Computed values

Compound & Space group & System & Functional & Remark & Result & experiment \\
\hline
Zn5MgSe2Te4 & P3m1, #156 & - & DFT-PBEsol & - & volume per atom 26.8 Å3/atom & - \\
InAl3P3As & P3m1 & on the lattice of GaAl3P3As & PBEsol+SOC & - & computed band gap E_g 1.18 eV & - \\
Al3InN4 & R3m, #160 & - & DFT (LDA) & - & computed band gap E_g 1.38 eV & - \\
Lu3MgO & Pm-3m, #221 & +3% biaxial strain in the (111) plane, other dimensions held & DFT-HSE06 & without LO-TO splitting & highest optical phonon frequency at Γ 299 cm-1 & - \\
barium monoxide & P6_3/mmc, #194 & - & M06-SX & - & computed lowest direct bandgap 3.245 eV & BaO (NaCl type, Fm-3m): smallest direct gap = 3.98 eV (single crystal, 2 K, direct gap at X point) \\
BiZnMgK3O6 & C2, #5 & - & DFT-PBEsol & - & computed band gap E_g 1.60 eV & - \\
L12 ZrRh3 & Pm-3m & - & DFT-HSE06 & without LO-TO splitting & highest optical phonon frequency at Γ 220 cm-1 & - \\
Bi2Zn2KRb & P-3m1, #164 & - & DFT-PBEsol & - & volume per atom 34.0 Å3/atom & - \\